1. reaction between adsorbed H2O and one oxygen adatom forming 2 surface-bound OH species on the (111) face of molybdenum: r²SCAN+rVV10//rev-vdW-DF2 (remark: not checked against measurements) ΔE of reaction with adsorbates at infinite separation -0.56 eV
2. bare Ru(0001) surface, reaction RuO4 → RuO3* + O* at a full inhibitor layer of pyridine (bound by pyridine → pyridine*; 2.5 per nm²), less one molecule per cell,, 1.57 nm² cell: r²SCAN+rVV10 (remark: not checked against measurements) reaction energy from the separated reactants to the adsorbed products -5.70 eV